beta-Cu2P2O7 [C2/m], on the lattice of Mn2P2O7 / LDA+U / largest spin moment on one atom 0.660 μB
CaZn2 [P6/mmm] / LDA / calculated band gap 0.00 eV
tetragonal PbTiO3 [P4mm] / PBE (remark: doubtful: it includes the strain energy of another functional's geometry) / energy of formation -2.29 eV/atom; vs observed: formation enthalpy = -1195 kJ/mol, or -2.4765 eV/atom (298 K)
InAlO<sub>3</sub> [R-3c, rhombohedral] / MACE-MPA-0+D3(BJ) (machine-learned potential) (remark: without LO-TO splitting) / top optical phonon 695 cm-1
Ga<sub>4</sub>PN<sub>3</sub> [P-43m, cubic] / GFN1-xTB (tight binding) / lowest optical phonon at the zone centre (negative if imaginary) 103.9 cm⁻¹
CuZnO2 [P3m1] / PBE (remark: without LO-TO splitting) / top optical phonon 472 cm-1
Sc<sub>2</sub>PCl<sub>2</sub>I, two-dimensional (2D) nanosheet / HSEsol / electron affinity 3.29 eV
YIn<sub>2</sub>GaAs<sub>4</sub> [Pmm2, orthorhombic] / PBE / energy of formation -0.31 eV/atom
NbIr [Pmma], on the lattice of WIr / PBE / density of states within about 0.2 eV of the Fermi level 0.925 states/eV per atom
HfSn<sub>2</sub>GeO<sub>8</sub> [Pmmm, orthorhombic] / PBE0@PBE / calculated band gap 3.76 eV
Cd<sub>4</sub>SeTe<sub>3</sub> [C2/m, monoclinic] / r2SCAN / density of states within about 0.2 eV of the Fermi level 0.339 states/eV per atom
PbGeO<sub>4</sub> [Pmn2<sub>1</sub>, orthorhombic] / PBE / calculated band gap 0.20 eV
GeSiO4 [F-43m] / PBEsol / volume 18.9 Å³/atom
HfSiO<sub>4</sub> [P6<sub>3</sub>mc, hexagonal] / LDA+U / calculated band gap 5.35 eV; vs observed: HfSiO4 (amorphous): band gap = 6.0 eV
RbPdIn [F-43m, cubic], under 1.5 GPa pressure / PBEsol / volume 28.5 Å³/atom
KLaZr2O6 [P4/mmm], at 5 GPa / PBE (remark: doubtful) / hole mass (harmonic mean over directions) 1.642 m_e